First-principles data

Within TM, Ir3PtAl4 (R-3m) is found to have a volume of 14 Å³ per atom.
Within PBEsol, Al4As4In3P3 (#160) is found to have a hole mass (harmonic mean over directions) of 0.195 m_e.
O4TiZr (#119) was studied in MACE-MPA-0 (machine-learned potential), where its volume equals 13 Å³ per atom.
Within GAM, In2S8Zn5 (#119) (remark: doubtful: it includes the strain energy of another functional's geometry) is found to have a formation energy of -0.6 eV per atom.